Compound, Functional, Remark, Result
O_ads on Os/Re(0001) capped with one monolayer of Zn (strain = +3%), RPA (GPAW), -, O adsorption energy at 1/4 ML coverage -2.37 eV; differential O adsorption energy from 1/4 to 1/2 ML -1.95 eV; E_ads(O) from 1/2 to 1 ML -0.0302 eV
molecular F3Si-OCH3, "OrbMol (a learned potential, on PBE0 structures)", -, Si–O BDE 5.372 eV; ΔE for the reaction with one F atom -1.438 eV
Ga hop along Si3+–O–Si4+ bridge no. 2 (bridging angle 125°) in Si(001)–SiO2 interface model B, "r²SCAN (CP2K, on a learned potential's structure)", -, defect formation energy relative to the atom in c-Si 3.12 eV; energy change ΔE of the diffusion jump -0.176 eV
insertion of Al(OH) into the H3Ge–NHSiH3 bond, CCSD(T) at the basis limit, -, complex binding energy 26.72 kJ/mol; E(TS) − E(separated reactants) for insertion 39.37 kJ/mol; reaction energy ΔE -189.74 kJ/mol
"O2 on a monolayer of Rh on Ru(0001), with oxygen at 1/2 ML", r²SCAN (our DFT code), -, dissociation barrier of O2 0.32 eV; dissociative ΔE_ads of O2 -1.69 eV; work function before O2 adsorption 6.00 eV
O_ads on Ir/Pd(111) capped with one monolayer of Re (strain = -4.9%), the mean of r²SCAN and BEEF-vdW, may be unconverged, ΔΦ at 1/4 ML 0.06 eV
"a-Ti0.50(Si,Ge)0.50/Si0.5Ge0.5 contact sample 3 with interstitial S in the film (site 3, neighbors: 3 Ti, 3 Ge, 1 Si)", "r²SCAN (VASP, relaxed)", -, impurity segregation energy from the bulk -1.86 eV; electron Schottky barrier shift Δφ_Bn 0.135 eV; extra volume due to the impurity atom 15.3 Å³
Σ13(320) boundary of Mo with C occupying interstitial position 1, PET-MAD (a learned potential), -, segregation energy per point defect -1.67 eV; boundary energy γ 0.937 J m⁻²; GB excess volume 0.211 angstrom
"Sb-for-Si substitution in layer 1 of a-Ti0.50(Si,Ge)0.50/Si0.5Ge0.5 interface sample 11 (site 1, NN: 2 Ge + 2 Si)", HSE06 with spin–orbit coupling, -, impurity segregation energy from the bulk -1.10 eV; electron Schottky barrier shift Δφ_Bn -0.530 eV
oxygen adlayer formed by exposing Mo(110) to 10 langmuirs of O2 at 300 K, the mean of r²SCAN and BEEF-vdW, -, "adsorption energy E_ads of the final O adatoms -3.62 eV; E_ads,avg(O) -3.93 eV"
oxygen adlayer formed by exposing Ti(0001) to 10 langmuirs of O2 at 450 K, kinetic Monte Carlo on BEEF-vdW (VASP), -, Θ(O) 0.69 ML
the insertion of In(CH3) into H3Si-Cl, CCSD(T) at the basis limit, -, complex binding energy 12.90 kJ/mol; E(TS) − E(separated reactants) for insertion 62.29 kJ/mol; reaction energy ΔE -65.72 kJ/mol
Ru (11-23) grain boundary (structure 2) with vacancies at both the loose and tight sites, PET-MAD (a learned potential), -, segregation energy per point defect -1.09 eV; boundary energy γ 3.16 J m⁻²; GB excess volume 0.640 angstrom
"amorphous Ti0.62(Si,Ge)0.38 contact to Si0.5Ge0.5 with As replacing Ge at film site 7 (neighbors: 8 Ti + 1 Si, sample 1)", HSE06 with spin–orbit coupling, -, impurity segregation energy from the bulk -1.49 eV; electron Schottky barrier shift Δφ_Bn 0.0119 eV
"O2 on Re(0001), with oxygen at 3/8 ML, beside the pair", the mean of r²SCAN and BEEF-vdW, -, dissociation barrier of O2 0.00 eV; dissociative ΔE_ads of O2 -6.02 eV; work function before O2 adsorption 5.53 eV
"O hopping along O-Si⁴⁺-O in amorphous SiO2, model A (around 1: Si-O-Si 119° and 138°)", PET-MAD (a learned potential), -, energy change ΔE of the diffusion jump 0.140 eV; diffusion barrier 1.99 eV
the reaction of HF and H2O with F3Si-OH, "OrbMol (a learned potential, on PBE0 structures)", -, activation energy E_a -0.0080 eV; energy of reaction (Δ_rE) -0.296 eV
Σ11(113) Cu grain boundary with Si segregated to interstitial site 2, PET-MAD (a learned potential), -, segregation energy per point defect 0.133 eV; boundary energy γ 0.544 J m⁻²; GB excess volume 1.23 angstrom
"Ga for Ge in plane 3 (site 5, with 2 Ge and 2 Si as neighbours) at a contact of amorphous Ti0.50(Si,Ge)0.50 on Si0.5Ge0.5, wide sample 7", HSE06 with spin–orbit coupling, -, impurity segregation energy from the bulk -0.372 eV; electron Schottky barrier shift Δφ_Bn 0.224 eV
substitutional S on Ge site 7 (4 Ti and 1 Ge neighbors) in the film of the amorphous Ti0.50Ge0.50/Ge contact (sample 2), "a tunnelling model on r²SCAN (VASP, relaxed, force limit: 0.01)", -, log10 of the specific contact resistivity in Ω·cm² -9.31
"interstitial Sb in the amorphous film of an a-Ti0.50Si0.50/Si contact (site 1, 2 Ti and 8 Si neighbors, sample 4)", "a tunnelling model on r²SCAN (VASP, relaxed, spin orbit: False)", -, log10 of the specific contact resistivity in Ω·cm² -9.37
substitutional Ga on Si site 1 (2 Zr and 3 Si neighbors) in the film of the amorphous Zr0.50Si0.50/Si contact (sample 1), "r²SCAN (VASP, relaxed)", -, impurity segregation energy from the bulk -1.17 eV; electron Schottky barrier shift Δφ_Bn -0.0444 eV; extra volume due to the impurity atom -1.88 Å³
"substitutional S on Si site 15, coordinated by 6 Ti and 2 Si, on the film side of the interface between Si and amorphous Ti0.50Si0.50 (wide sample 8)", "r²SCAN (VASP, relaxed, force limit: 0.01)", -, impurity segregation energy from the bulk -1.84 eV; electron Schottky barrier shift Δφ_Bn 0.0167 eV; extra volume due to the impurity atom 3.96 Å³
insertion of AlF into the H3Sn–OH bond, HSE06 (PySCF), -, complex binding energy 71.06 kJ/mol; E(TS) − E(separated reactants) for insertion -54.58 kJ/mol; reaction energy ΔE -219.63 kJ/mol
"P for Ge in plane 4 (site 4, with 1 Ge and 3 Si as neighbours) at a contact of amorphous Ti0.33(Si,Ge)0.67 on Si0.5Ge0.5, sample 2", r²SCAN, -, extra volume due to the impurity atom -1.68 Å³; residual energy E_res after removing the dopant 0.00012 eV; magnitude of the residual volume change ΔV_res after dopant removal 0.024 Å³
"a Σ19(331) grain boundary in Rh with B for its roomy atom and Si for its tight atom, in a 2-fold cell", PET-MAD (a learned potential), -, segregation energy per point defect -0.148 eV; boundary energy γ 1.06 J m⁻²; GB excess volume 0.860 angstrom
"B for Si in the film (site 2, with 2 Ti, 3 Ge and 2 Si as neighbours) at a contact of amorphous Ti0.50(Si,Ge)0.50 on Si0.5Ge0.5, sample 1", "PET-MAD (a learned potential, unrelaxed)", -, impurity segregation energy from the bulk -0.364 eV
Cu Σ13(134) grain boundary with a vacancy at the loose site in a 2-fold supercell, "LDA (CP2K, on a learned potential's structure)", -, specific GB resistivity γ 0.1854 fΩ m²
a Σ5(310) grain boundary in W with F for its tight atom, PET-MAD (a learned potential), -, segregation energy per point defect -2.39 eV; boundary energy γ -0.253 J m⁻²; GB excess volume 1.25 angstrom
"Se for Si in plane 2 (site 4, with 3 Ti and 3 Si as neighbours) at a contact of amorphous Ti0.50Si0.50 on Si, sample 14", "PET-MAD (a learned potential, unrelaxed)", -, impurity segregation energy from the bulk -0.725 eV
substitutional Al on Si site 5 (6 Ti and 2 Si neighbors) in the film of the amorphous Ti0.62Si0.38/Si contact (sample 1), a tunnelling model on HSE06 with spin–orbit coupling, -, log10 of the specific contact resistivity in Ω·cm² -8.56
insertion of GaH into the H3Si–SH bond, "CCSD(T) (Psi4, basis: jun-cc-pV(T+d)Z)", -, complex binding energy 18.49 kJ/mol; E(TS) − E(separated reactants) for insertion 61.22 kJ/mol; reaction energy ΔE -118.55 kJ/mol